Computed values

When CaMg4Ag (space group Pmma, orthorhombic) is calculated with r2SCAN, the single-crystal elastic constant C11 is 52.0 GPa, the single-crystal elastic constant C12 is 36.0 GPa, the single-crystal elastic constant C13 is 26.4 GPa, the single-crystal elastic constant C22 is 47.9 GPa, the single-crystal elastic constant C23 is 30.0 GPa and the single-crystal elastic constant C33 is 63.5 GPa.

When P4O6 (space group P21/m, monoclinic) is calculated with r2SCAN+rVV10 (remark: elastically unstable), the single-crystal elastic constant C11 is 21.1 GPa, the single-crystal elastic constant C12 is 2.4 GPa, the single-crystal elastic constant C13 is 6.3 GPa, the single-crystal elastic constant C22 is 26.8 GPa, the single-crystal elastic constant C23 is 10.1 GPa and the single-crystal elastic constant C33 is 22.3 GPa.

We ran r2SCAN on LaAu2InAl (space group P4/nmm) and found that its single-crystal elastic constant C11 is 136 GPa, its single-crystal elastic constant C12 is 59.0 GPa, its single-crystal elastic constant C13 is 83.8 GPa, its single-crystal elastic constant C33 is 124 GPa, its single-crystal elastic constant C44 is 37.2 GPa and its single-crystal elastic constant C66 is 30.1 GPa.

We ran r2SCAN on Ag2GeSeS2 (space group Cmc21, orthorhombic) and found that its single-crystal elastic constant C44 is 12.5 GPa, its single-crystal elastic constant C55 is 13.2 GPa and its single-crystal elastic constant C66 is 13.0 GPa.

We ran r2SCAN on ZrTiCN (space group R3m, rhombohedral) and found that its single-crystal elastic constant C11 is 496 GPa, its single-crystal elastic constant C12 is 131 GPa, its single-crystal elastic constant C13 is 140 GPa, its single-crystal elastic constant C33 is 492 GPa, its single-crystal elastic constant C44 is 188 GPa and its single-crystal elastic constant C14 is 1.3 GPa.

When In2IrO6 (space group Pnnm, orthorhombic) is calculated with r2SCAN, the single-crystal elastic constant C11 is 105 GPa, the single-crystal elastic constant C12 is 89.3 GPa, the single-crystal elastic constant C13 is 105 GPa, the single-crystal elastic constant C22 is 265 GPa, the single-crystal elastic constant C23 is 112 GPa and the single-crystal elastic constant C33 is 215 GPa.

When CuAgZn6 (space group Pmm2, orthorhombic) is calculated with r2SCAN, the single-crystal elastic constant C44 is 45.0 GPa, the single-crystal elastic constant C55 is 57.6 GPa and the single-crystal elastic constant C66 is 58.6 GPa.

When C12H12F6N4Si (space group P-1, triclinic) is calculated with r2SCAN+rVV10, the single-crystal elastic constant C11 is 61.7 GPa, the single-crystal elastic constant C12 is 23.7 GPa, the single-crystal elastic constant C13 is 32.0 GPa, the single-crystal elastic constant C22 is 30.6 GPa, the single-crystal elastic constant C23 is 22.7 GPa and the single-crystal elastic constant C33 is 53.4 GPa.

We ran r2SCAN on Sr3Mg2Ag4 (space group C2/m) and found that its single-crystal elastic constant C11 is 51.0 GPa, its single-crystal elastic constant C12 is 23.2 GPa, its single-crystal elastic constant C13 is 25.2 GPa, its single-crystal elastic constant C22 is 64.1 GPa, its single-crystal elastic constant C23 is 33.8 GPa and its single-crystal elastic constant C33 is 57.3 GPa.

When InNbO3 (space group R-3, rhombohedral) is calculated with r2SCAN, the single-crystal elastic constant C15 is 3.1 GPa.

We ran r2SCAN on BiZnInS4 (space group Imma, orthorhombic) and found that its single-crystal elastic constant C44 is 34.5 GPa, its single-crystal elastic constant C55 is 30.1 GPa and its single-crystal elastic constant C66 is 18.0 GPa.

We ran r2SCAN+rVV10 on C6H6KNaO7 (space group P-1, triclinic) and found that its single-crystal elastic constant C44 is 17.6 GPa, its single-crystal elastic constant C55 is 20.9 GPa, its single-crystal elastic constant C66 is 24.0 GPa, its single-crystal elastic constant C14 is 12.1 GPa, its single-crystal elastic constant C15 is 9.1 GPa and its single-crystal elastic constant C16 is 14.8 GPa.